1. hydroxylated (0001) surface of α-Al2O3 with a bridging OH density of 15.3 nm⁻², Al atom (in AlHO; bonded to O, and to 3 O of the surface) of the adsorbed product of the step (O)2AlMe* + H2O → (O)2Al(OH)* + CH4 (earlier: AlMe3 monomer binds at O-H and loses Me as CH4, then the grafted group loses Me as CH4 to another O-H), adsorbate coverage of 0.73 per nm²: HSE06 ΔSCF on r2SCAN+rVV10 geometries (remark: not checked against measurements; the product may have lower forms) Al 2p3/2 XPS binding energy relative to that of Al with 3 C neighbours in trimethylaluminium vapour -1.57 eV